Mo in Im-3m, #229, ordered alloy with lithium at a site fraction x = 1/16 on the molybdenum sublattice, Mo<sub>15</sub>Li cell in Pm-3m, no net charge, uniaxial-stress tension in [100], other stress components zero by DFT-r2SCAN => bond length d of the most stretched Mo–Mo pair at a tensile strain of 0% 3.153 Å, bond length d of the most stretched Mo–Mo pair at a tensile strain of 1% 3.188 Å, bond length d of the most stretched Mo–Mo pair at a tensile strain of 2.5% 3.240 Å, bond length d of the most stretched Mo–Mo pair at a tensile strain of 5% 3.329 Å, bond length d of the most stretched Mo–Mo pair at a tensile strain of 7.5% 3.416 Å, bond length d of the most stretched Mo–Mo pair at a tensile strain of 10% 3.502 Å
α-Al<sub>2</sub>O<sub>3</sub> in R-3c, #167, Cl–Zn defect pair (Cl<sub>O</sub>–Zn<sub>Al</sub>), charge +1, spin 1/2, about C1 symmetry, nucleus: O with 3 Al at 1.82 to 1.92 Å, 2.68 Å from the atom with the most spin by DFT-HSE06 => isotropic part of the ¹⁷O hyperfine tensor -4.01 MHz, axial component of the ¹⁷O hyperfine tensor, (A∥ − A<sub>iso</sub>)/2 -4.62 MHz, ¹⁷O quadrupole coupling constant 3.18 MHz, asymmetry parameter of the electric-field-gradient (EFG) tensor 0.20, site spin magnetisation (Voronoi-cell integration) 0.024 electrons, PAW-sphere s spin population of the atom 0.001 electrons
amorphous In-Ga-Zn-O (In:Ga:Zn = 2:3:1), O atom (bonded to 1 In and 2 Ga; 3.60 Å from the defect) at interstitial H (charge +1; as a hydroxyl; nearest metals Ga at 2.4 Å, Ga at 2.5 Å, In at 2.7 Å, Ga at 2.9 Å and Ga at 3.0 Å) by DFT-r2SCAN (remark: such values missed their lab check; a learned potential made the glass) => C_Q(¹⁷O) 4.52 MHz, EFG tensor asymmetry 0.56
PtSi in Pnma, #62, MnP-type, b < a < c, uniaxial tension along [010], all other stress components relaxed by RPBE (remark: not checked against measurements; in r2SCAN the structure is unstable, or nearly so, even before it's strained; earlier instabilities weren't tested) => ε<sub>eng</sub> at peak tensile stress 15 %
gas-phase protolysis Pt(CH3)(cod)(OH) + H2O → Pt(cod)(OH)2 + CH4, cod: 1,5-cyclooctadiene by r2SCAN-D4//ωB97X-D3(BJ) (remark: the same calculation in ωB97M-V missed its lab check on activation energies) => activation enthalpy ΔH‡ at 298 K for the singlet pathway from isolated reactants 142.5 kJ mol⁻¹
tetragonal GeO<sub>2</sub>, As–Ga defect pair (As<sub>Ge</sub>–Ga<sub>Ge</sub>), minimum-energy configuration at every charge state by DD-r2SCAN (remark: not checked against measurements) => defect relaxation volume for q = 0 1.3 Å³, slope of the defect formation energy versus biaxial strain in the (001) plane (tensile positive) for charge state 0 -27 meV/%, dE_f/dε (uniaxial stress ∥ [100], tensile ε > 0, q = 0) -7 meV/%
lone W adatom on the Pd-alloyed Cu(111) surface, with Pd in 25% of top-layer sites by r2SCAN+rVV10 (remark: this method missed its lab check on metal adatoms; the added element's arrangement is assumed) => adsorption energy relative to the free atom (negative = bound) -3.276 eV
(111) surface of TiN with a full NH overlayer where the next nitrogen layer would lie, F atom (bonded to Ti of the surface; accepting an H bond from N; one of 2 alike) of reacted F2 (split into 2 × F (on Ti)), surface coverage 1.08 nm⁻² by r2SCAN ΔSCF on r2SCAN+rVV10 geometries (remark: its lab check passed, but had no case like this; an idealized termination; other products may be lower) => F 1s core-level binding energy (CLBE, Fermi-level reference, aligned to one measured peak) 683.89 eV
non-crystalline Ga-Zn oxide of metal composition Ga:Zn = 5:1, Ga atom (bonded to 4 O; 3.08 Å from the defect) at an O vacancy (charge 0; the missing O was bonded to 2 Ga and 1 Zn; nearest metals Ga at 1.2 Å, Ga at 1.6 Å, Zn at 2.5 Å, Ga at 3.1 Å and Ga at 3.3 Å) by LAK on r2SCAN geometries (remark: such values missed their lab check; a learned potential made the glass) => C_Q(⁷¹Ga) -15.1 MHz
cubic Y<sub>2</sub>O<sub>3</sub> in Ia-3, #206, Al–N defect pair (Al<sub>Y</sub>–N<sub>O</sub>), charge +4, C1 symmetry, local vibrational mode: the 6th highest of 6 by DFT-r2SCAN (remark: its lab check passed, but had no case like this) => harmonic ¹⁴N → ¹⁵N isotope shift for the defect N atom -2.8 1/cm
PbF<sub>2</sub>(111) in the β phase, reaction Pb* + 2 F* + 2 Hacac(g) → Pb vacancy + Pb(acac)2(g) + 2 HF(g) at a top Pb atom (originally bonded to 7 F), simulation cell with a 1.35 nm² cross-section parallel to the surface by RPBE//r2SCAN+rVV10 (remark: r2SCAN+rVV10 missed its lab check on which materials etch; may include a rearrangement of the surface; the vacancy's form may be peculiar to r2SCAN+rVV10) => total reaction energy per atom removed 3.23 eV
monoclinic ZrO<sub>2</sub>, interstitial O (O<sub>i</sub>), N↑ − N↓ equivalent to 1 μB at q = -1 and 0 μB at q = -2 by DFT-HSE06 (remark: one charge is never the lowest (negative U); the host also self-traps holes; such barriers missed their lab check, and real ones can be far lower) => Marcus hole-capture barrier, q = -2 0.02 eV
H at an O vacancy near the interface of HfO<sub>2</sub>/SiO<sub>2</sub> on Si(001) (structural model 2), in amorphous SiO<sub>2</sub>, 1.0 Å from interface 1, where the upper (001) face of Si meets SiO<sub>2</sub> by DFT-r2SCAN (remark: one site in one model; the same calculation in HSE06 missed its lab check) => thermodynamic transition level ε(+1/0) relative to the Si valence band maximum 0.16 eV
non-crystalline In-Zn oxide of metal composition In:Zn = 1:1, O atom (bonded to 3 In and 1 Zn; 3.87 Å from the defect) at an O vacancy with one H 2.0 Å away (charge -1; as H on metal; the missing O was bonded to 1 In and 3 Zn; the metals nearest to the vacant site are In at 1.6 Å, Zn at 1.9 Å, Zn at 2.1 Å, Zn at 2.6 Å and Zn at 3.3 Å) by DFT-r2SCAN (remark: not checked against measurements; a learned potential made the glass; it may ionize in a larger cell; metals trap two of the electrons, and in HSE06 such forms are almost never as stable as charge +1; without the cell's charged background, about 0.2 eV higher per unit of positive charge; with the core hole its sign may differ) => initial-state contribution to the O 1s binding energy shift from the average over O atoms in the defect-free film 0.50 eV, initial-state oxygen 1s core-electron binding energy minus that of the same atom without the defect 0.07 eV
AlN in F-43m, #216, tellurium replacing nitrogen at the intrinsic stacking fault on the (111) plane, in the q = +1 charge state by r2SCAN (VASP) => Bader charge of Te at the site nearest the fault plane -1.6 e, d<sub>min</sub>(Te–Al) at the site closest to the fault plane 2.391 Å, distance of the Te atom from its nominal position when occupying the site nearest the fault plane 0.04 Å, QTAIM charge of Te at a site remote from the fault -1.5 e, d<sub>min</sub>(Te–Al) far from the fault 2.382 Å, off-site shift Δr(Te) at a site remote from the fault 0.03 Å
C<sub>2</sub>H<sub>5</sub> adsorbed on the MeCp-precovered Rh(111) surface (1.9 MeCp/nm²), 1.57 nm² of surface per periodic cell by rev-vdW-DF2 (remark: this method missed its lab check on clean surfaces; the clean surface's cell may differ in width) => ΔE<sub>ads</sub> relative to the clean surface (positive = weaker adsorption) 0.06 eV